{"compound": "Pd2BiTe", "space_group": "P-6m2", "system": "+1.2% uniaxial strain along [1-100]", "method": "MACE-MPA-0 (machine-learned potential)", "mean atomic volume [Å^3/atom]": 22.8}
{"compound": "AgAuNiSn", "space_group": "P3m1, No. 156", "method": "PBEsol", "mean atomic volume [Å^3/atom]": 17.0}